DFT results

[HSE06 hybrid DFT] tetragonal Ru₃CuAl₂ (space group P4/mmm): theoretical bandgap energy = 0.0 eV
[optB88-vdW] tetragonal Ta₂W₂Mo (space group I4mm): density of states N(E) averaged over approximately EF ± 0.2 eV = 0.510 states/eV per atom
[r2SCAN+rVV10] orthorhombic CoTeI (space group Pmmn): a = 3.772 Å, lattice constant b = 5.054 Å, unit cell dimension c = 8.269 Å, D_calc = 6.604 g/cm³, mean nearest-neighbour (NN) spacing = 2.549 Å, shortest Co–X distance (X in the first shell) = 2.528 Å
[r2SCAN meta-GGA] orthorhombic HfSi₃C₄ (space group Amm2), fixed TiSi₃C₄ cell: mean nearest-neighbour (NN) spacing = 1.882 Å, average distance from the Hf site to its 4 nearest neighbors = 2.054 Å